CoPt₄ (I4/mmm) / r2SCAN + SOC / orbital contribution to the Co magnetic moment with spins oriented along the c axis: 0.087 μ_B / mL(Co) with spins along the a direction: 0.053 μ_B
MnRhCuAu (I-4m2) / r2SCAN + SOC / orbital contribution to the Mn magnetic moment with spins oriented along the c axis: 0.015 μ_B / orbital contribution to the Rh magnetic moment with spins oriented along the c axis: -0.021 μ_B / mL(Mn) with spins along the a direction: 0.011 μ_B / mL(Rh) with spins along the a direction: 0.005 μ_B
Sr₂MnPt₃Sb₄ (P4̄m2) / r2SCAN + SOC / orbital contribution to the Mn magnetic moment with spins oriented along the c axis: 0.010 μ_B / mL(Mn) with spins along the a direction: 0.026 μ_B
Co₅ZnGe₃ (P6₃/mcm) / r2SCAN + SOC / orbital contribution to the Ge magnetic moment with spins oriented along the c axis: -0.003 μ_B / mL(Ge) with spins along the a direction: -0.001 μ_B
MoMnGaC (P63mc) / r2SCAN + SOC / orbital contribution to the Mn magnetic moment with spins oriented along the c axis: 0.016 μ_B / mL(Mn) with spins along the a direction: 0.027 μ_B
K₂TcI₂Br₄ (C2/m) / r2SCAN + SOC / orbital magnetic moment of technetium with spins along [−0.18 0 1]: 0.072 μ_B / orbital magnetic moment of bromine with spins along [−0.18 0 1]: 0.004 μ_B / orbital magnetic moment of technetium with spins along the b axis: 0.068 μ_B
NiGePoO (P4/nmm) / r2SCAN + SOC / orbital contribution to the Po magnetic moment with spins oriented along the c axis: 0.007 μ_B / mL(Po) with spins along the a direction: 0.008 μ_B
Zn4MnSe5 (I-4) / r2SCAN + SOC / orbital contribution to the Mn magnetic moment with spins oriented along the c axis: 0.011 μ_B / mL(Mn) with spins along the a direction: 0.012 μ_B
AgZn2MnS4 (I-42m) / r2SCAN + SOC / orbital contribution to the Mn magnetic moment with spins oriented along the c axis: 0.004 μ_B / mL(Mn) with spins along the a direction: -0.003 μ_B
ScMnCu₄Zn₂ (P4/mmm) / r2SCAN + SOC / orbital contribution to the Mn magnetic moment with spins oriented along the c axis: 0.008 μ_B / mL(Mn) with spins along the a direction: 0.009 μ_B
CoPd₄Cu (P4/mmm) / r2SCAN + SOC / orbital contribution to the Cu magnetic moment with spins oriented along the c axis: 0.001 μ_B / mL(Cu) with spins along the a direction: 0.002 μ_B
Rb₃CrF₇ (P4/mbm) / r2SCAN + SOC / orbital contribution to the Cr magnetic moment with spins oriented along the c axis: -0.044 μ_B / mL(Cr) with spins along the a direction: -0.023 μ_B
C₆H₁₄Cl₂FeNO₅ (P1̄) / r2SCAN + SOC / orbital magnetic moment of iron with spins along [0.46 1 −0.21]: 0.027 μ_B / orbital magnetic moment of iron with spins along [0.95 0.10 1]: 0.021 μ_B
SrCoNiSi2 (I-4m2) / r2SCAN + SOC / orbital contribution to the Co magnetic moment with spins oriented along the c axis: 0.039 μ_B / mL(Co) with spins along the a direction: 0.038 μ_B
HfNbMn (Imma) / r2SCAN + SOC / orbital magnetic moment of manganese with spins along the b axis: -0.015 μ_B / orbital contribution to the Mn magnetic moment with spins oriented along the c axis: -0.016 μ_B
Mn₂Fe₄Ge₂C (Fmmm) / r2SCAN + SOC / mL(Mn) with spins along the a direction: 0.021 μ_B / mL(C) with spins along the a direction: -0.006 μ_B / orbital magnetic moment of manganese with spins along the b axis: 0.012 μ_B
Sc3Ni8Ir (R3m) / r2SCAN + SOC / orbital contribution to the Ir magnetic moment with spins oriented along the c axis: 0.179 μ_B / mL(Ir) with spins along the a direction: 0.168 μ_B
CrRuZn (I4mm) / r2SCAN + SOC / orbital contribution to the Cr magnetic moment with spins oriented along the c axis: 0.009 μ_B / orbital contribution to the Ru magnetic moment with spins oriented along the c axis: 0.051 μ_B / mL(Cr) with spins along the a direction: 0.006 μ_B / mL(Ru) with spins along the a direction: 0.032 μ_B
VNiIrGa (I4̄m2) / r2SCAN + SOC / orbital contribution to the V magnetic moment with spins oriented along the c axis: 0.016 μ_B / orbital contribution to the Ni magnetic moment with spins oriented along the c axis: 0.017 μ_B / orbital contribution to the Ga magnetic moment with spins oriented along the c axis: -0.004 μ_B / mL(V) with spins along the a direction: 0.003 μ_B / mL(Ga) with spins along the a direction: 0.000 μ_B
MoCo₅ (P6̄2m) / r2SCAN + SOC / orbital contribution to the Mo magnetic moment with spins oriented along the c axis: -0.009 μ_B / mL(Mo) with spins along the a direction: 0.002 μ_B
NiIrVS₄ (Imma) / r2SCAN + SOC / orbital contribution to the Ni magnetic moment with spins oriented along the c axis: 0.079 μ_B / orbital contribution to the Ir magnetic moment with spins oriented along the c axis: -0.013 μ_B / mL(Ni) with spins along the a direction: 0.049 μ_B / mL(Ir) with spins along the a direction: 0.013 μ_B
HfTiMnFe (P4mm) / r2SCAN + SOC / mL(Fe) with spins along the a direction: 0.045 μ_B
CoRh₂Pt (I4̄m2) / r2SCAN + SOC / orbital contribution to the Pt magnetic moment with spins oriented along the c axis: 0.041 μ_B
ScHf₄Co₅ (P4/mmm) / r2SCAN + SOC / orbital contribution to the Sc magnetic moment with spins oriented along the c axis: 0.001 μ_B